Computed values

crystal, symmetry, system, method, remark, result, experiment
ordered Sn0.0625Ge0.0625Si0.875, Cm, "neutral copper at an interstitial site, 48-atom cell, from the pure elements", DFT-LDA, doubtful: it includes the strain energy of another functional's geometry, formation energy 1.13 eV, -
Ru7Co5, P3m1, -, GGA-PBEsol, not the ground state, DOS within ~0.4 eV of E_F 1.075 states/eV per atom; DOS spin polarization near E_F -7.69 %; largest local magnetic moment (spin contribution) 1.400 μB, -
(001)-oriented HfZrCoAs surface, P21/m, 14.0 Å film, mBEEF, -, DOS within ~0.2 eV of E_F 0.846 states/eV per atom, -
MoBr2Cl2, C2/m, -, TASK, -, total magnetic moment per atom 0.20 μB per atom, -
Ag5Cu4, I4/mmm, -, DFT-LDA, doubtful: it includes the strain energy of another functional's geometry, ΔE_f 0.05 eV/atom, -
Ti2SiAs3, P-4m2, "Ta substituting for Ti, 1 in 8", GGA-PBEsol, -, substitution energy 0.64 eV, -
AgAlO2, P63/mmc, "Pt substituting for Al, 1 in 8", r²SCAN, -, calculated widest band gap in the vicinity of the Fermi level 1.415 eV; calculated HOMO-LUMO energy gap ΔE_HL 0.000 eV, "undoped AgAlO2 (orthorhombic β, Pna21): band gap 2.95 eV"
PdAl4Si, R-3m, "aluminum-site zinc (4-fold site), 1 in 16", PET-OMat-S (machine-learned potential), -, substitution energy 0.17 eV, -